DFT results

[HSE06] Sc₄Ru₃Pd in P4/mmm: calculated Eg = 0.00 eV
[revM11] MgCN2 in C2/m: calculated Eg = 10.39 eV
[evGW0@PBEsol] C₂Cl₄N₃P in Cmcm, under an applied pressure of 4 GPa: calculated Eg = 5.68 eV
[optB88-vdW] MoO3 in Cmcm: calculated Eg = 0.00 eV [observed: MoO3 (Pnma): band gap 2.9 eV (direct)]